[r2SCAN] crystalline TaYN2/a-Al2O3, with 4.5 O/nm² at the interface (remark: a learned potential made the glass): vacuum work function of the electrode cleaved from the insulator = 4.397 eV
[r2SCAN] crystalline Os3Ni/a-HfO2, with 2 O/nm² at the interface (remark: a learned potential made the glass): vacuum work function of the electrode cleaved from the insulator = 5.664 eV, unrelaxed W_ad = 1.780 J/m^2
[r2SCAN] crystalline CuMo on amorphous ZrO2 (remark: a learned potential made the glass): vacuum work function of the electrode cleaved from the insulator = 4.256 eV, unrelaxed W_ad = 2.307 J/m^2
[r2SCAN] NiW/a-HfO2 (remark: a learned potential made the glass): vacuum work function of the electrode cleaved from the insulator = 4.380 eV, unrelaxed W_ad = 2.493 J/m^2
[r2SCAN] PbPt/a-HfO2 (remark: a learned potential made the glass): vacuum work function of the electrode cleaved from the insulator = 3.836 eV, unrelaxed W_ad = 0.311 J/m^2
[r2SCAN] Mn3Lu/a-HfSiO4 (remark: a learned potential made the glass): vacuum work function of the electrode cleaved from the insulator = 2.952 eV, unrelaxed W_ad = 2.322 J/m^2
[r2SCAN] Sc3Mo/a-HfO2 (remark: a learned potential made the glass): vacuum work function of the electrode cleaved from the insulator = 3.079 eV, unrelaxed W_ad = 3.788 J/m^2
[r2SCAN] crystalline Be3Ni/a-HfSiO4, with 4.5 O/nm² at the interface (remark: a learned potential made the glass): vacuum work function of the electrode cleaved from the insulator = 3.910 eV, unrelaxed W_ad = 2.582 J/m^2
[r2SCAN] largely disordered LuRh/a-HfSiO4 (remark: a learned potential made the glass): vacuum work function of the electrode cleaved from the insulator = 2.997 eV, unrelaxed W_ad = 3.068 J/m^2
[r2SCAN] Nb3W on amorphous Al2O3 (remark: a learned potential made the glass): vacuum work function of the electrode cleaved from the insulator = 3.745 eV, unrelaxed W_ad = 3.009 J/m^2
[r2SCAN] crystalline Nb3MoN4/a-ZrO2, with 2 O/nm² at the interface (remark: a learned potential made the glass): vacuum work function of the electrode cleaved from the insulator = 4.999 eV, unrelaxed W_ad = 3.802 J/m^2
[r2SCAN] crystalline Ti3HfN4/a-HfSiO4 (remark: a learned potential made the glass): vacuum work function of the electrode cleaved from the insulator = 2.644 eV, unrelaxed W_ad = 1.215 J/m^2
[r2SCAN] Mo3Ba/a-ZrO2 (remark: a learned potential made the glass): vacuum work function of the electrode cleaved from the insulator = 2.670 eV, unrelaxed W_ad = 2.533 J/m^2
[r2SCAN] InNi/a-HfO2 (remark: a learned potential made the glass): vacuum work function of the electrode cleaved from the insulator = 4.127 eV, unrelaxed W_ad = 0.588 J/m^2
[r2SCAN] Sn3V/a-ZrO2 (remark: a learned potential made the glass): vacuum work function of the electrode cleaved from the insulator = 4.146 eV, unrelaxed W_ad = 0.762 J/m^2
[r2SCAN] crystalline Ni3Mo/a-ZrO2, with 4.5 O/nm² at the interface (remark: a learned potential made the glass): vacuum work function of the electrode cleaved from the insulator = 5.622 eV, unrelaxed W_ad = 2.619 J/m^2